Computed values

Li$_3$PSe$_4$ (lithium tetraselenophosphate) in I-42m, (100) surface, 8.9 Å thick / RPBE+D3 (remark: doubtful: it includes the strain energy of another functional's geometry) / surface energy σ 0.52 J/m²
TiNbSi4 in Pmma, (100) surface, 5.4 Å film / PBEsol / surface energy σ 1.80 J/m²